{"formula": "alpha-Al2O3", "sg": "R-3c", "case": "Ag on Al's site, charge +1, spin 1/2, about C1 symmetry, nucleus: Ag with 6 O at 1.96 to 2.12 Å, part of the defect and with the most spin", "xc": "HSE06", "remark": "transition-metal guests' couplings missed their lab check; the orbital term is left out, and may be large", "anisotropic ¹⁰⁷Ag hyperfine constant b (A∥ = a + 2b) [MHz]": -25.0}